{"formula": "HMnO2", "sg": "Cm", "xc": "LDA", "largest atomic moment [μB]": 2.89, "magnetisation [T]": 0.00, "lead of parallel spins over the best other order [meV per magnetic atom]": -177}